{"formula": "GaIn3SSe3", "sg": "P3m1", "case": "+0.75% biaxial strain in the (0001) plane", "xc": "r2SCAN+D3(BJ)", "theoretical E_g (direct) [eV]": 0.726}